Hf3Ti2In (Cmmm), (010) surface, 6.6 Å film by HSE06 hybrid DFT -> work function Φ 3.61 eV
La<sub>5</sub>Y<sub>3</sub>S<sub>8</sub> (R-3m), neutral Y<sub>La</sub> center (site 1 of 3), 32-site supercell, all Δμ = 0 relative to the elemental phases by DFT-LDA (remark: doubtful: it includes the strain energy of another functional's geometry) -> defect formation energy 0.19 eV
HPbSeBr (C2/m), neutral Se-on-Pb antisite, 24-atom cell by DD-r²SCANH -> computed largest spacing between adjacent energy levels near the Fermi level 2.769 eV, computed HOMO-LUMO energy gap ΔE<sub>HL</sub> 2.769 eV
Mg2Sn2GeO8 (C2/m), (100) surface, 10.0 Å film by r2SCAN meta-GGA -> E<sub>vac</sub> − E<sub>VBM</sub> 6.68 eV
ZrSe<sub>2</sub>I<sub>2</sub> (C2/m) by PET-MAD-S 1.6+D3(BJ) (machine-learned potential) -> formation energy -1.20 eV/atom
Ti<sub>5</sub>Si<sub>3</sub> (P6<sub>3</sub>/mcm), Cr<sub>Ti</sub> center (15-fold site), 1/20 substitution by r2SCAN meta-GGA -> lattice constant a 7.439 Å, lattice constant c 5.112 Å, ⟨d⟩ from the doped site to its 15 NNs 2.978 Å, lattice volume change on a per-atom basis -0.417 %
TiRh<sub>8</sub>, (110) thin film, film thickness ~11 Å, {100}-oriented with respect to the parent cubic axes, Ru in place of the outermost Rh by N12 -> mean density of states in a window of roughly ±0.2 eV centred on E<sub>F</sub> 1.432 states/eV per atom
Ru2RhCo3 (P3m1) by DFT (PBEsol) -> mean density of states in a window of roughly ±0.2 eV centred on E<sub>F</sub> 0.975 states/eV per atom, spin polarization P close to the Fermi level -14.39 %, Voigt–Reuss–Hill shear modulus 141.4 GPa, Hill Young's modulus E<sub>H</sub> 361.5 GPa, C11 491.1 GPa, C12 180.4 GPa
La<sub>2</sub>Zn<sub>2</sub>AsSbO<sub>2</sub> (P4mm), In<sub>Zn</sub> center, 1/8 substitution by optB88-vdW (remark: doubtful: it includes the strain energy of another functional's geometry) -> substitution energy 1.13 eV
CdZn<sub>3</sub>Te<sub>4</sub> (R3m), Ga<sub>Cd</sub> center, 1/4 substitution by optB88-vdW (remark: doubtful: it includes the strain energy of another functional's geometry) -> substitution energy 0.67 eV
BaPdGe<sub>2</sub> (R-3m) by vdW-DF3-opt1 (remark: doubtful: it includes the strain energy of another functional's geometry) -> formation energy -0.66 eV/atom
LiCoO2 (P63/mmc) by DFT (PBEsol) (remark: doubtful) -> computed E<sub>gap</sub> 0.97 eV